Computed values

Formula, System, Theory, Remark, Mean number of cations bound to N, Average N bond length [Å], avg. N partial charge (Bader) [e], Mean number of cations bound to F, Average F bond length [Å], avg. F partial charge (Bader) [e]
unsupported 6-cation-layer HfO2 (101) slab cleaved from the tetragonal P42/nmc phase, "indexed on a 3.6 × 3.6 × 5.2 Å cell, bare, doped with 1 N for O and 1 F for O per 45 Å² cell, dopants in the middle layers", r2SCAN+rVV10, not checked against measurements; the doped film is only metastable, 4, 2.100, -1.68, 3, 2.260, -0.81